First-principles data

At the HSE06 (relaxed in HSE06) level, substitutional N at the O site in amorphous InGaZnO4 (oxygen site, original nearest neighbors: Ga 1.83 Å, In 2.11 Å, In 2.18 Å, In 2.27 Å) (remark: a learned potential made the glass; not checked against measurements, and a related check on crystals missed; the RPA puts such levels lower in energy; one site in one model) shows a (-/+) CTL below the CBM of 0.94 eV.